Calculated properties

Task: estimate the r²SCAN with HSE06 band edges result for the PtSi/Si(100) metal-semiconductor junction, with Be segregated at the interface (remark: this method failed its lab check).
Answer: barrier height ΦBn 0.72 eV and barrier height ΦBp 0.40 eV

Q: What does r²SCAN with HSE06 band edges give for the Cr/Ge(110) metal-semiconductor junction?
A: The barrier height ΦBn is 0.47 eV and the barrier height ΦBp is 0.18 eV.

Task: estimate the r²SCAN with HSE06 band edges result for the LaTe/AlGaN2(000-1) metal-semiconductor junction (remark: this method failed its lab check).
Answer: barrier height ΦBn 1.79 eV and barrier height ΦBp 2.40 eV

Task: estimate the r²SCAN+rVV10 with HSE06 band edges result for Cmcm Zr3AlN(010) on Cmc21 Sr2Nb2O7(010) (remark: this method failed a lab check: a barrier's change between two metals on one substrate).
Answer: barrier height ΦBn -0.08 eV and barrier height ΦBp 4.13 eV

Task: estimate the r²SCAN+rVV10 with HSE06 band edges result for monolayer WS2 on Sn(101) (remark: this method failed a lab check: a barrier's change between two contacts, against spectra).
Answer: barrier height ΦBn 0.506 eV and barrier height ΦBp 1.561 eV

Task: estimate the r²SCAN with HSE06 band edges result for the La2Ni3/Ga2AsP(001) metal-semiconductor junction (remark: this method failed its lab check).
Answer: barrier height ΦBn 0.80 eV and barrier height ΦBp 1.01 eV

Q: What does r²SCAN+rVV10 with HSE06 band edges give for LaAlO3(11−20) covered by Pd(111)?
A: The barrier height ΦBn is 2.26 eV.

Q: What does r²SCAN+rVV10 with HSE06 band edges give for ZnTiO3(0001) covered by Sn(100)?
A: The barrier height ΦBn is 1.70 eV.

Q: What does r²SCAN+rVV10 with HSE06 band edges give for ZrO2-terminated BaZrO3(001) covered by RuAl(110)?
A: The barrier height ΦBn is 1.75 eV.

Q: What does r²SCAN+rVV10 with HSE06 band edges give for Fm-3m LaTe(100) on P63mc AlN(10-10) (remark: this method failed a lab check: a barrier's change between two metals on one substrate)?
A: The barrier height ΦBn is 2.19 eV and the barrier height ΦBp is 3.46 eV.

Q: What does r²SCAN+rVV10 with HSE06 band edges give for AgBr(111) contacted by Hf5Si3(0001) (remark: this method failed a lab check: a barrier's change between two metals on one substrate)?
A: The barrier height ΦBn is 0.37 eV and the barrier height ΦBp is 1.57 eV.

Task: estimate the r²SCAN with HSE06 band edges result for Hf3Si2 on Si(111), with segregated Y (remark: this method failed its lab check).
Answer: barrier height ΦBn 0.39 eV and barrier height ΦBp 0.73 eV

Q: What does r²SCAN with HSE06 band edges give for the Pt5Ga3/Si(110) metal-semiconductor junction (remark: this method failed its lab check)?
A: The barrier height ΦBn is 0.71 eV and the barrier height ΦBp is 0.41 eV.

Q: What does r²SCAN with hybrid band edges give for amorphous Hf1O1.22N0.52 on monolayer WS2 (remark: a learned potential made the glass; this method failed its lab check)?
A: The conduction-edge offset (Hf1O1.22N0.52 minus WS2) is 1.545 eV and the valence-edge offset (barrier for holes from WS2 into Hf1O1.22N0.52) is 0.674 eV.

Q: What does r²SCAN with HSE06 band edges give for TiIr on AlN(000-1) (remark: this method failed its lab check)?
A: The barrier height ΦBn is 2.36 eV and the barrier height ΦBp is 3.25 eV.

Q: What does r²SCAN+rVV10 with HSE06 band edges give for zinc blende-type SiC(110) covered by Mg(0001)?
A: The barrier height ΦBn is 0.66 eV.
Experimentally, Mg on SiC (6H) has a Schottky barrier for electrons of 0.3 eV ((0001) face, n-type, Si-face, as-deposited contact).